Computed values

monoclinic MgCdO2 (C2/c, no. 15) was studied in OFR2 (remark: doubtful), where its harmonic mean of the directional hole effective masses equals 1.590 m₀.